Calculated properties

crystal; space group; functional; remark; frequency of the lowest Γ-point optical mode (negative values denote imaginary frequencies) [cm^-1]
monoclinic Zn2Sn4S3Se3; C2/m; SevenNet-l3i5 (machine-learned potential); -; -51.33
cubic PtCuMnMg; F-43m; DFT (PBEsol); not the ground state; 112.0
trigonal Hf2Al2BaO8; P-3; SevenNet-l3i5 (machine-learned potential); -; 54.10
CdZn4Se4Te; R3m; Stillinger-Weber (force field); -; 36.94